Computed values

* K2VSeS2 [P-1]: r²SCAN+rVV10 shifted to the HSE06 gap calculated absorption onset relative to the band gap 0.19 eV, photon energy hν at the 10 per micron onset of direct absorption 2.96 eV, direct-transition absorption coefficient α(589 nm) 0.00 per μm, photovoltaic efficiency limit of a 0.5 μm film from direct optical transitions 15.2 %
* CsRbRhF6 [P3m1]: r²SCAN shifted to the HSE06 gap calculated absorption onset relative to the band gap 0.05 eV, photon energy hν at the 10 per micron onset of direct absorption 4.99 eV, direct-transition absorption coefficient α(589 nm) 0.00 per μm, photovoltaic efficiency limit of a 0.5 μm film from direct optical transitions 3.9 %
* CaDyCuSe3 [Cmcm]: r²SCAN shifted to the HSE06 gap (remark: 4f levels left out) calculated absorption onset relative to the band gap 0.69 eV, photon energy hν at the 10 per micron onset of direct absorption 3.49 eV, direct-transition absorption coefficient α(589 nm) 0.085 per μm, photovoltaic efficiency limit of a 0.5 μm film from direct optical transitions 11.0 %
* MnSb4SeS6 [C2/m]: r²SCAN+rVV10 shifted to the HSE06 gap calculated absorption onset relative to the band gap 0.14 eV, photon energy hν at the 10 per micron onset of direct absorption 1.53 eV, direct-transition absorption coefficient α(589 nm) 33 per μm, photovoltaic efficiency limit of a 0.5 μm film from direct optical transitions 28.2 %
* Cu2Mn3Cr(PO4)6 [P1]: r²SCAN+U shifted to the HSE06 gap calculated absorption onset relative to the band gap 0.06 eV, photon energy hν at the 10 per micron onset of direct absorption 2.40 eV, direct-transition absorption coefficient α(589 nm) 0.00 per μm, photovoltaic efficiency limit of a 0.5 μm film from direct optical transitions 18.1 %
* Ag2SnSeS2 [Cmc21]: r²SCAN+rVV10 shifted to the HSE06 gap calculated absorption onset relative to the band gap 0.02 eV, photon energy hν at the 10 per micron onset of direct absorption 2.01 eV, direct-transition absorption coefficient α(589 nm) 12 per μm, photovoltaic efficiency limit of a 0.5 μm film from direct optical transitions 30.9 %
* Cs2KMn(CN)6 [P21/c]: r²SCAN shifted to the HSE06 gap calculated absorption onset relative to the band gap 0.04 eV, photon energy hν at the 10 per micron onset of direct absorption 5.30 eV, direct-transition absorption coefficient α(589 nm) 0.00 per μm, photovoltaic efficiency limit of a 0.5 μm film from direct optical transitions 1.6 %
* Tl2InGaSe4 [I-4]: r²SCAN+rVV10 shifted to the HSE06 gap calculated absorption onset relative to the band gap 0.29 eV, photon energy hν at the 10 per micron onset of direct absorption 2.78 eV, direct-transition absorption coefficient α(589 nm) 0.00 per μm, photovoltaic efficiency limit of a 0.5 μm film from direct optical transitions 9.2 %
* KCdAs [P4/nmm]: r²SCAN+rVV10 shifted to the HSE06 gap calculated absorption onset relative to the band gap 0.07 eV, photon energy hν at the 10 per micron onset of direct absorption 2.24 eV, direct-transition absorption coefficient α(589 nm) 9.1 per μm, photovoltaic efficiency limit of a 0.5 μm film from direct optical transitions 26.9 %
* PbAc2Br2 [R-3m]: r²SCAN+rVV10 shifted to the HSE06 gap calculated absorption onset relative to the band gap 0.22 eV, photon energy hν at the 10 per micron onset of direct absorption 1.03 eV, direct-transition absorption coefficient α(589 nm) 20 per μm, photovoltaic efficiency limit of a 0.5 μm film from direct optical transitions 20.0 %
* Ba2PdUS6 [C2/m]: r²SCAN+rVV10 shifted to the HSE06 gap calculated absorption onset relative to the band gap 0.34 eV, photon energy hν at the 10 per micron onset of direct absorption 1.85 eV, direct-transition absorption coefficient α(589 nm) 20 per μm, photovoltaic efficiency limit of a 0.5 μm film from direct optical transitions 23.1 %
* LiCo2O4 [P2/m]: r²SCAN+U shifted to the HSE06 gap calculated absorption onset relative to the band gap 0.11 eV, photon energy hν at the 10 per micron onset of direct absorption 3.05 eV, direct-transition absorption coefficient α(589 nm) 0.00 per μm, photovoltaic efficiency limit of a 0.5 μm film from direct optical transitions 11.6 %
* CsBiSe2 [R3m]: r²SCAN+rVV10 shifted to the HSE06 gap calculated absorption onset relative to the band gap 0.62 eV, photon energy hν at the 10 per micron onset of direct absorption 2.51 eV, direct-transition absorption coefficient α(589 nm) 0.42 per μm, photovoltaic efficiency limit of a 0.5 μm film from direct optical transitions 13.7 %
* RbPaAs2 [R-3m]: r²SCAN+rVV10 shifted to the HSE06 gap calculated absorption onset relative to the band gap 0.08 eV, photon energy hν at the 10 per micron onset of direct absorption 2.14 eV, direct-transition absorption coefficient α(589 nm) 3.3 per μm, photovoltaic efficiency limit of a 0.5 μm film from direct optical transitions 21.3 %
* K2Sc2NpSe6 [C2/m]: r²SCAN+rVV10 shifted to the HSE06 gap calculated absorption onset relative to the band gap 0.31 eV, photon energy hν at the 10 per micron onset of direct absorption 3.10 eV, direct-transition absorption coefficient α(589 nm) 0.00 per μm, photovoltaic efficiency limit of a 0.5 μm film from direct optical transitions 10.7 %
* Na2ZrTeS2 [C2/m]: r²SCAN shifted to the HSE06 gap calculated absorption onset relative to the band gap 0.37 eV, photon energy hν at the 10 per micron onset of direct absorption 2.50 eV, direct-transition absorption coefficient α(589 nm) 2.2 per μm, photovoltaic efficiency limit of a 0.5 μm film from direct optical transitions 17.0 %
* Cd3Mn2Te5 [I-4m2]: r²SCAN+rVV10 shifted to the HSE06 gap calculated absorption onset relative to the band gap 0.03 eV, photon energy hν at the 10 per micron onset of direct absorption 2.93 eV, direct-transition absorption coefficient α(589 nm) 0.00 per μm, photovoltaic efficiency limit of a 0.5 μm film from direct optical transitions 16.1 %
* Sr3CaPa2P6 [C2/m]: r²SCAN+rVV10 shifted to the HSE06 gap calculated absorption onset relative to the band gap 0.23 eV, photon energy hν at the 10 per micron onset of direct absorption 1.83 eV, direct-transition absorption coefficient α(589 nm) 27 per μm, photovoltaic efficiency limit of a 0.5 μm film from direct optical transitions 24.5 %
* LiSrBi [Pnma]: r²SCAN+rVV10 shifted to the HSE06 gap calculated absorption onset relative to the band gap 0.45 eV, photon energy hν at the 10 per micron onset of direct absorption 2.10 eV, direct-transition absorption coefficient α(589 nm) 10 per μm, photovoltaic efficiency limit of a 0.5 μm film from direct optical transitions 21.4 %
* CaMnSnO4 [Imma]: r²SCAN+U shifted to the HSE06 gap calculated absorption onset relative to the band gap 2.44 eV, photon energy hν at the 10 per micron onset of direct absorption 5.19 eV, direct-transition absorption coefficient α(589 nm) 0.028 per μm, photovoltaic efficiency limit of a 0.5 μm film from direct optical transitions 3.0 %
* K2Cd2Te2S [C2/m]: r²SCAN+rVV10 shifted to the HSE06 gap calculated absorption onset relative to the band gap 0.06 eV, photon energy hν at the 10 per micron onset of direct absorption 2.92 eV, direct-transition absorption coefficient α(589 nm) 0.00 per μm, photovoltaic efficiency limit of a 0.5 μm film from direct optical transitions 12.2 %
* ErCuW2O8 [P2/c]: r²SCAN shifted to the HSE06 gap (remark: 4f levels left out) calculated absorption onset relative to the band gap 0.22 eV, photon energy hν at the 10 per micron onset of direct absorption 2.45 eV, direct-transition absorption coefficient α(589 nm) 0.00 per μm, photovoltaic efficiency limit of a 0.5 μm film from direct optical transitions 14.9 %
* C10H5FN2 [P-1]: r²SCAN+rVV10 shifted to the HSE06 gap calculated absorption onset relative to the band gap 0.08 eV, photon energy hν at the 10 per micron onset of direct absorption 3.19 eV, direct-transition absorption coefficient α(589 nm) 0.00 per μm, photovoltaic efficiency limit of a 0.5 μm film from direct optical transitions 3.0 %
* BaV4O9 [P2/c]: r²SCAN+U shifted to the HSE06 gap calculated absorption onset relative to the band gap 0.05 eV, photon energy hν at the 10 per micron onset of direct absorption 2.83 eV, direct-transition absorption coefficient α(589 nm) 0.00 per μm, photovoltaic efficiency limit of a 0.5 μm film from direct optical transitions 10.5 %